formula  symmetry  system  functional  remark  minimum vertical gap from one-shot GW before the excitonic correction [eV]
BaTi2O5  C2  -  G0W0@r2SCAN  -  4.61
F2KNO  Pnma, No. 62  -  G0W0@r2SCAN  -  7.08
NaInCl4  C2/m  gap: G0W0  G0W0@r2SCAN  -  6.07
sodium neodymium bromide Na3NdBr6  R3, No. 146  -  G0W0@r2SCAN  4f levels left out  7.36
Mg4Nb6O19  I23  -  G0W0@r2SCAN  -  3.99
sodium neodymium bromide NaNdBr4  P2/c, No. 13  -  G0W0@r2SCAN  4f levels left out  6.72
Br2HNd  P63/mmc, No. 194  -  G0W0@r2SCAN  4f levels left out  5.72
magnesium zirconium oxide MgZrO3  R3c, No. 161  -  G0W0@r2SCAN  -  7.23
strontium neodymium oxide Sr3Nd4O9  Cc, No. 9  -  G0W0@r2SCAN  4f levels left out  6.10
GeO5Sc2  C2/c, No. 15  gap: G0W0  G0W0@r2SCAN  -  6.94
Sr3Ge2O7  I4/mmm  -  G0W0@r2SCAN  -  4.69
BO3Rh  R-3c, No. 167  -  G0W0@r2SCAN  -  2.88
ClO4Rb  Pnma, No. 62  -  G0W0@r2SCAN  -  10.16
K2GeTe4  P21/c  -  G0W0@r2SCAN  -  2.47
bismuth tantalum oxide BiTa7O19  P-6c2, No. 188  -  G0W0@r2SCAN  -  4.84
cesium zinc iodide CsZnI3  Cmc21, No. 36  gap: G0W0  G0W0@r2SCAN  -  5.11
rubidium praseodymium telluride RbPrTe4  P4/nbm, No. 125  -  G0W0@r2SCAN  4f levels left out  2.00
calcium neodymium aluminum oxide CaNdAlO4  Cmcm, No. 63  gap: G0W0  G0W0@r2SCAN  4f levels left out  5.74
hexagonal O3Pr2  -  -  G0W0@r2SCAN  4f levels left out  6.07
intermetallic ZrCoBi  F-43m, No. 216  -  G0W0@r2SCAN  -  1.73
C6H5ON2Cl  P21/c  -  G0W0@r2SCAN  -  6.69
hafnium titanium oxide Hf2TiO6  P42/mnm, No. 136  -  G0W0@r2SCAN  -  4.71
strontium aluminum oxide SrAl4O7  C2/c, No. 15  -  G0W0@r2SCAN  -  7.01
neodymium tantalum oxide NdTa3O9  P21/m, No. 11  -  G0W0@r2SCAN  4f levels left out  5.31